First-principles data

r²SCAN predicts that the neutral point defect V_Pt (next to 1 Ca, 4 Pt, 3 Sn and 3 Y) in CaYPt4Sn2 (space group P-6m2) (32 atoms per supercell, pure elements as reference) has a formation energy of 1.50 eV.
PBEsol gives Mn substituting for Cr (next to 5 Cr and 7 Rh) in Cr3Rh4 (space group C2/m) (8.33% Mn) (remark: doubtful) a density of states within about 0.4 eV of the Fermi level of 1.190 states/eV per atom, a spin polarisation near the Fermi level of -1.52 %, a net spin moment of the cell of 0.815 μB and a largest spin moment on one atom of 2.159 μB.
PBEsol predicts that NbVCrCo (space group I4/mmm) has an energy of mixing from V2CrCo and Nb2CrCo in the P4/mmm structure of 41.31 meV/atom, a Poisson's ratio (Hill average) of 0.365, a longitudinal speed of sound in a polycrystal of 6.053 km/s, a transverse speed of sound in a polycrystal of 2.787 km/s and an elastic Debye temperature of 398.2 K.
PBEsol predicts that the (0001) surface of hexagonal LaH3O3 (space group P63/m) (5.7 Å film) has an ionization potential of 5.67 eV.
HSE06 predicts that Ga6PAs4Sb (space group Cm) has a calculated widest gap near the Fermi level of 0.850 eV and a calculated gap between filled and empty levels of 0.850 eV.
HSEsol predicts that a sheet of PtTeSe4 (space group P-1) (1-layer) has a calculated smallest direct gap of 1.187 eV.
HSE06 predicts that the point defect Tl_Al in MgTiIrAl (space group F-43m) (dopant: Tl, 25%) has a lattice constant a of 6.262 Å, a mean distance from the doped site to its 8 nearest neighbours of 2.795 Å and a change in volume per atom of 3.203 %.
HSE06 predicts that HfCo2BGe (space group I4mm) has a calculated band gap of 0.00 eV.